Formula, Symmetry, Case, Theory, Remark, Result
W7Re, P-4m2, -, PBE, doubtful, density of states within about 0.2 eV of the Fermi level 0.532 states/eV per atom
rhombohedral In, "R-3m, No. 166", -, LDA, -, density of states within about 0.2 eV of the Fermi level 0.516 states/eV per atom
Pt2Si, P63/mmc, -, PW91, -, density of states within about 0.2 eV of the Fermi level 0.407 states/eV per atom
tetragonal LiCuF₂, "P4/mmm, No. 123", -, PBE, doubtful, density of states within about 0.2 eV of the Fermi level 0.162 states/eV per atom
tetragonal CaHfNi₂C₂, "P-4m2, No. 115", -, r2SCAN, -, density of states within about 0.2 eV of the Fermi level 0.428 states/eV per atom
cubic ScH₂, "Fm-3m, No. 225", cell parameters taken from TiH₂, LDA, -, density of states within about 0.2 eV of the Fermi level 0.198 states/eV per atom; mean Fermi velocity 6.315 10⁵ m/s
cubic PdCuAuSn, "F-43m, No. 216", under 5 GPa pressure, r2SCAN, -, density of states within about 0.2 eV of the Fermi level 0.306 states/eV per atom; mean Fermi velocity 10.91 10⁵ m/s
Mo, Fm-3m, -, PBE, -, density of states within about 0.2 eV of the Fermi level 1.296 states/eV per atom; mean Fermi velocity 5.324 10⁵ m/s